DFT results

YSb3S6 (space group P21/m) was studied in r²SCAN+rVV10, where its ρ_calc equals 4.40 g cm⁻³, its decomposition energy (negative if stable) equals 4 meV per atom and its cohesive energy equals 3.96 eV atom⁻¹.
Within r2SCAN, Zn5Nd6 (space group I4/mmm) is found to have a ρ_calc of 6.99 g cm⁻³, a decomposition energy (negative if stable) of 1 meV per atom and a D(EF) of 0.94 per eV per atom.
Within r2SCAN, SnCa6O8 (space group Fm-3m) is found to have a ρ_calc of 3.75 g cm⁻³, a decomposition energy (negative if stable) of 14 meV per atom and a cohesive energy of 5.53 eV atom⁻¹.
V3N2 (space group Pmn2_1) was studied in PBEsol, where its ρ_calc equals 6.32 g cm⁻³, its decomposition energy (negative if stable) equals 83 meV per atom and its D(EF) equals 0.67 per eV per atom.
Within r²SCAN+rVV10, Ni13Tb3B2 (space group P6/mmm) is found to have a ρ_calc of 9.40 g cm⁻³, a decomposition energy (negative if stable) of 3 meV per atom and a D(EF) of 0.51 per eV per atom.
Cu3CsO2 (space group P-3m1) was studied in r2SCAN, where its ρ_calc equals 4.69 g cm⁻³, its decomposition energy (negative if stable) equals -14 meV per atom and its cohesive energy equals 3.82 eV atom⁻¹.
Within r2SCAN, ordered MgSiAs0.5P1.5 (space group C2) is found to have a ρ_calc of 2.64 g cm⁻³, a decomposition energy (negative if stable) of 2 meV per atom and a cohesive energy of 3.72 eV atom⁻¹.
D0a Cu3Ti was studied in r2SCAN, where its ρ_calc equals 7.86 g cm⁻³, its decomposition energy (negative if stable) equals 7 meV per atom, its cohesive energy equals 4.18 eV atom⁻¹ and its D(EF) equals 0.64 per eV per atom.
Bi2AgY (space group P4/nmm) was studied in r2SCAN, where its ρ_calc equals 9.65 g cm⁻³, its decomposition energy (negative if stable) equals 55 meV per atom, its cohesive energy equals 3.40 eV atom⁻¹ and its D(EF) equals 0.38 per eV per atom.
Within r2SCAN, Ba4P (space group R-3m) is found to have a ρ_calc of 3.31 g cm⁻³, a cohesive energy of 2.93 eV atom⁻¹ and a D(EF) of 0.33 per eV per atom.
Pb3LiO6 (space group R3) was studied in vdW-DF-cx, where its ρ_calc equals 8.64 g cm⁻³, its decomposition energy (negative if stable) equals 25 meV per atom and its D(EF) equals 0.23 per eV per atom.
Within r2SCAN, Sn3RbAs3 (space group Pnma) is found to have a ρ_calc of 5.03 g cm⁻³, a decomposition energy (negative if stable) of -58 meV per atom and a cohesive energy of 3.03 eV atom⁻¹.
YTi4N6 (space group Cmcm) was studied in r2SCAN, where its ρ_calc equals 5.24 g cm⁻³, its decomposition energy (negative if stable) equals -27 meV per atom, its cohesive energy equals 6.52 eV atom⁻¹ and its D(EF) equals 0.16 per eV per atom.
Within r2SCAN, PdSr4O6 (space group R-3c) is found to have a ρ_calc of 5.65 g cm⁻³, a decomposition energy (negative if stable) of -28 meV per atom and a cohesive energy of 5.02 eV atom⁻¹.
Within r2SCAN, Hf5YN6 (space group C2/m) is found to have a ρ_calc of 12.30 g cm⁻³, a decomposition energy (negative if stable) of 43 meV per atom, a cohesive energy of 7.28 eV atom⁻¹ and a D(EF) of 0.28 per eV per atom.
GaPd4Mn2Sb (space group R-3m) was studied in r2SCAN, where its ρ_calc equals 9.63 g cm⁻³, its decomposition energy (negative if stable) equals 44 meV per atom, its cohesive energy equals 4.04 eV atom⁻¹ and its D(EF) equals 0.38 per eV per atom.